Calculated properties

formula	space group	case	functional	theoretical electronic band gap [eV]
CdHgS2	P3m1	(11-20) surface, 8.4 Å film	HSE06@PBE	2.13